compound	case	theory	remark	result
vapor-phase conversion of MoCl5 and Zn(C2H5)2 into Mo(C2H5)Cl4 and Zn(C2H5)Cl by exchange of ligands	-	PW6B95-D3(BJ)//ωB97X-D3(BJ)	not checked against measurements	activation enthalpy at 298 K (from separated reactants, doublet path) -30.6 kJ/mol
gas-phase reaction Si(NEtMe)4 → Si(NHMe)(NEtMe)3 + C2H4	-	ωB97M-V//PBE0-D3(BJ)	not checked against measurements	activation enthalpy at 298 K (one step) 284.8 kJ/mol; Gibbs energy of activation at 298 K and 1 bar (one step) 287 kJ/mol; Gibbs energy of activation at 500 K and 1 bar (one step) 288 kJ/mol; Gibbs energy of activation at 700 K and 1 bar (one step) 290 kJ/mol
gas-phase reaction Co(MeCp)2 + NH3 → Co(MeCp)(NH2) + MeCpH	-	ωB97M-V//PBE0-D3(BJ)	not checked against measurements; a ground state's spin is unsure; the products need a change of spin; the barrier from the reactants' complex may be much higher	activation enthalpy at 298 K (one step, from separated reactants) 135.9 kJ/mol; Gibbs energy of activation at 298 K and 1 bar (one step, from separated reactants) 180 kJ/mol; Gibbs energy of activation at 500 K and 1 bar (one step, from separated reactants) 212 kJ/mol; Gibbs energy of activation at 700 K and 1 bar (one step, from separated reactants) 244 kJ/mol
the gas-phase reaction InH2(OH) → InH + H2O	-	ωB97M-V//PBE0-D3(BJ)	not checked against measurements	activation enthalpy at 298 K (one step) 193.9 kJ/mol; Gibbs energy of activation at 298 K and 1 bar (one step) 192 kJ/mol; Gibbs energy of activation at 500 K and 1 bar (one step) 190 kJ/mol; Gibbs energy of activation at 700 K and 1 bar (one step) 189 kJ/mol
gas-phase reaction SiH2Me2 + HF → SiH2MeF + CH4	-	ωB97M(2)//PBE0-D3(BJ)	not checked against measurements; the barrier from the reactants' complex may be much higher	activation enthalpy at 298 K (one step, from separated reactants) 148.1 kJ/mol
gas-phase reaction Al(EtCp)(CH3)2 → AlH(CH3)2 + cyclo[C(CHCH3)CHCHCHCH]	-	ωB97M(2)//PBE0-D3(BJ)	the same calculation in ωB97M-V missed its lab check on main-group barriers; the saddle lies below the separated products; a bond opens before this saddle, over an unknown barrier	activation enthalpy at 298 K (one step) 171.2 kJ/mol
gas-phase reaction Sn(NMe2)4 + H2O → Sn(NMe2)3(OH) + HNMe2	-	r²SCAN-D4//PBE0-D3(BJ)	not checked against measurements; the reactants first form a complex; the barrier from the reactants' complex may be much higher	activation enthalpy at 298 K (one step, from separated reactants) -20.3 kJ/mol
gas-phase reaction Ru(dmpd)2 + NH3 → Ru(dmpd)(NH2) + Hdmpd	dmpd: 2,4-dimethylpentadienyl	ωB97M-V//PBE0-D3(BJ)	not checked against measurements; the saddle lies below the separated products; the barrier from the reactants' complex may be much higher	activation enthalpy at 298 K (one step, from separated reactants) 87.2 kJ/mol; Gibbs energy of activation at 298 K and 1 bar (one step, from separated reactants) 134 kJ/mol; Gibbs energy of activation at 500 K and 1 bar (one step, from separated reactants) 166 kJ/mol; Gibbs energy of activation at 700 K and 1 bar (one step, from separated reactants) 198 kJ/mol
gas-phase reaction Al(C2H5)Br2 → AlHBr2 + C2H4	-	PBE0-D3(BJ)	the same calculation in ωB97M-V missed its lab check on main-group barriers	activation enthalpy at 298 K (one step) 145.5 kJ/mol; activation entropy at 298 K and 1 bar (one step) -19 J/(mol K)
gas-phase reaction AlMe2(iBu) → AlHMe2 + Me2C=CH2	-	r²SCAN-D4//PBE0-D3(BJ)	the same calculation in ωB97M-V missed its lab check; the saddle lies below the separated products	activation enthalpy at 298 K (one step) 85.7 kJ/mol
gas-phase reaction SnMe3(NHtBu) → SnMe3(NH2) + Me2C=CH2	-	ωB97M-V//PBE0-D3(BJ)	not checked against measurements	activation enthalpy at 298 K (one step) 265.1 kJ/mol; Gibbs energy of activation at 298 K and 1 bar (one step) 265 kJ/mol; Gibbs energy of activation at 500 K and 1 bar (one step) 265 kJ/mol; Gibbs energy of activation at 700 K and 1 bar (one step) 266 kJ/mol
gas-phase reaction MgEt2 + H2O → MgEt(OH) + C2H6	-	PBE0-D3(BJ)	not checked against measurements; the reactants first form a complex; the barrier from the reactants' complex may be much higher	activation enthalpy at 298 K (one step, from separated reactants) -45.0 kJ/mol; activation entropy at 298 K and 1 bar (one step, from separated reactants) -142 J/(mol K)
the gas-phase reaction SiH3(NEtMe) → SiH3(NHMe) + C2H4	-	CCSD(T)//PBE0-D3(BJ)	not checked against measurements	activation enthalpy at 298 K (one step) 286.5 kJ/mol
the gas-phase reaction Mg(iPr-amd)2 + H2O → Mg(OH)(iPr-amd) + HiPr-amd	iPr-amd: N,N'-diisopropylacetamidinato	ωB97M-V	not checked against measurements; the saddle lies below the separated products; the reactants first form a complex; a lower saddle may have been missed; the barrier from the reactants' complex may be much higher	activation enthalpy at 298 K (one step, from separated reactants) -43.4 kJ/mol; Gibbs energy of activation at 298 K and 1 bar (one step, from separated reactants) 7 kJ/mol; Gibbs energy of activation at 500 K and 1 bar (one step, from separated reactants) 42 kJ/mol; Gibbs energy of activation at 700 K and 1 bar (one step, from separated reactants) 76 kJ/mol; activation entropy at 298 K and 1 bar (one step, from separated reactants) -170 J/(mol K)
gas-phase reaction WCl6 + H2O → WCl5(OH) + HCl	-	ωB97M-V//PBE0-D3(BJ)	not checked against measurements; the barrier from the reactants' complex may be much higher	activation enthalpy at 298 K (one step, from separated reactants) 82.0 kJ/mol; Gibbs energy of activation at 298 K and 1 bar (one step, from separated reactants) 120 kJ/mol; Gibbs energy of activation at 500 K and 1 bar (one step, from separated reactants) 147 kJ/mol; Gibbs energy of activation at 700 K and 1 bar (one step, from separated reactants) 173 kJ/mol
gas-phase reaction RhCp(C2H4)2 + H2 → RhH(C2H4)2 + CpH	-	PBE0-D3(BJ)	not checked against measurements; the saddle lies below the separated products; oxidative addition wasn't searched	activation enthalpy at 298 K (one step, from separated reactants) 152.3 kJ/mol; activation entropy at 298 K and 1 bar (one step, from separated reactants) -120 J/(mol K)
the gas-phase reaction SiCl3OC(CH3)(CHC(CH3)(O)) → CH3C(O)CHCCH2 + SiCl3OH	-	r²SCAN+rVV10//PBE0-D3(BJ)	the same calculation in ωB97M-V missed its lab check on main-group barriers	activation enthalpy at 298 K (one step) 298.5 kJ/mol
the gas-phase ligand exchange Pt(MeCp)(CH3)3 + AlI3 → Pt(MeCp)(CH3)2I + Al(CH3)I2	-	ωB97M-V//ωB97X-D3(BJ)	not checked against measurements	activation enthalpy at 298 K (from separated reactants, singlet path) 44.5 kJ/mol
gas-phase reaction Ru(C2H5)Cp(CO)2 + cyclo[NHSiH2NHSiH2] → Ru(NHSiH2NHSiH2CH2CH3)Cp(CO)2	second reactant: a molecular model of a silazane ring of two Si; surface modeled: silicon nitride	ωB97M-V//ωB97X-D3(BJ)	not checked against measurements; a structure keeps a stray imaginary mode	activation enthalpy at 298 K (from separated reactants, singlet path) 211.5 kJ/mol
the gas-phase reaction Zr(OMe)4 + NH3 → Zr(NH2)(OMe)3 + MeOH	-	ωB97M(2)//PBE0-D3(BJ)	not checked against measurements; the saddle lies below the separated products; the barrier from the reactants' complex may be much higher	activation enthalpy at 298 K (one step, from separated reactants) 42.2 kJ/mol
gas-phase reaction WO2I2 + SiH4 → WO2HI + SiH3I	-	r²SCAN-D4//PBE0-D3(BJ)	not checked against measurements	activation enthalpy at 298 K (one step, from separated reactants) 109.3 kJ/mol
gas-phase reaction PH2(NEtMe) → PH3 + MeN=CHMe	-	CCSD(T)//PBE0-D3(BJ)	not checked against measurements	activation enthalpy at 298 K (one step) 334.8 kJ/mol
gas-phase NH3 oxidative addition at the iridium center of [Ir(acac)(CO)2] affording [IrH(acac)(NH2)(CO)2]	acac: acetylacetonate	r²SCAN-D4//ωB97X-D3(BJ)	the same calculation in ωB97M-V missed its lab check on activation energies	activation enthalpy at 298 K (from separated reactants, singlet path) 143.8 kJ/mol
protolytic elimination of HF from MoO2F2 + N2H4 to form MoO2(NH2NH)F in the gas phase	-	CCSD(T)//ωB97X-D3(BJ)	the same calculation in ωB97M-V missed its lab check on activation energies; the saddle lies below the separated products; its basis overbinds saddles with such heavy atoms, so the barrier is probably too low	activation enthalpy at 298 K (from separated reactants, singlet path) -2.1 kJ/mol
the gas-phase silylation NiCl2 + SiH4 → Ni(SiH3)Cl + HCl	-	PBE0-D3(BJ)//ωB97X-D3(BJ)	not checked against measurements; the saddle lies below the separated products	activation enthalpy at 298 K (from separated reactants, triplet path) 87.4 kJ/mol
gas-phase reaction MoCl5 + SiH4 → MoHCl4 + SiH3Cl	-	r²SCAN-D4//PBE0-D3(BJ)	not checked against measurements	activation enthalpy at 298 K (one step, from separated reactants) 57.5 kJ/mol
the gas-phase oxidative addition PtCl2(CO) + CH3OH → PtH(CH3O)Cl2(CO)	-	ωB97M-V//ωB97X-D3(BJ)	this method missed its lab check on activation energies	activation enthalpy at 298 K (from separated reactants, singlet path) 75.8 kJ/mol
gas-phase reaction TaCl5 + HF → TaFCl4 + HCl	-	ωB97M(2)//PBE0-D3(BJ)	not checked against measurements; the reactants first form a complex; the barrier from the reactants' complex may be much higher	activation enthalpy at 298 K (one step, from separated reactants) -2.9 kJ/mol
gas-phase reaction SiH3(NHEt) → SiH2 + EtNH2	-	r²SCAN-D4//PBE0-D3(BJ)	not checked against measurements; the saddle lies below the separated products	activation enthalpy at 298 K (one step) 267.6 kJ/mol
gas-phase reaction BHF2 → BF + HF	-	CCSD(T)//PBE0-D3(BJ)	the same calculation in ωB97M-V missed its lab check on main-group barriers	activation enthalpy at 298 K (one step) 426.4 kJ/mol
the gas-phase reaction WCl5 + Si(OCH3)(OSiH3)3 → W(CH3O)Cl4 + SiCl(OSiH3)3	second reactant: a molecular model of a methoxy group; surface modeled: silica	PW6B95-D3(BJ)//ωB97X-D3(BJ)	not checked against measurements; strong spin-orbit coupling is left out	activation enthalpy at 298 K (from separated reactants, doublet path) 9.5 kJ/mol
gas-phase reaction SbH2(NiPr2) → SbH3 + iPrN=CMe2	-	CCSD(T)//PBE0-D3(BJ)	not checked against measurements	activation enthalpy at 298 K (one step) 259.8 kJ/mol